| Crystal | Space group | Method | Remark | Heat of formation [eV atom⁻¹] | experimental value |
|---|---|---|---|---|---|
| Bi₂TeSe₂ | C2/m, No. 12 | vdW-DF2 | doubtful: it includes the strain energy of another functional's geometry | -0.25 | Bi2TeSe2 (R-3m): formation enthalpy = -128 kJ/mol, or -0.265 eV/atom |
| Sc₇GaN₈ | R3̄m, No. 166 | SevenNet-0 (machine-learned potential) | - | -1.72 | - |
| MnScGe | I4/mmm, No. 139 | HSE | - | -0.63 | - |
| AuNb₃Ta₂ | Cmmm, No. 65 | MACE-MPA-0 (machine-learned potential) | - | -0.03 | - |
| GaAu | Pnma, No. 62 | LDA | doubtful: it includes the strain energy of another functional's geometry | -0.25 | - |
| BiLiCa | P6₃/mmc, No. 194 | SevenNet-0 (machine-learned potential) | - | -0.79 | - |
| SnSrOSe₂ | P2₁2₁2₁, No. 19 | r²SCAN | - | -1.58 | - |
| BeCdPb₂S₄ | P3m1, No. 156 | PET-OMat-S (machine-learned potential) | - | -0.47 | - |
| Pt₃Hf₂Si₄ | P3̄m1, No. 164 | N12 | - | -0.58 | - |
| BiPbAg₄ | F4̄3m, No. 216 | SevenNet-l3i5 (machine-learned potential) | - | 0.04 | - |
| Pb₄La₃ | Immm, No. 71 | MACE-MPA-0 (machine-learned potential) | - | -0.48 | Pb4La3 (phase not stated): formation enthalpy = -448.1 kJ/mol (direct isoperibol calorimetry) |
| Cs2Ag2ZrSe4 | P1 | PET-MAD-S 1.6+D3(BJ) (machine-learned potential) | - | -1.06 | - |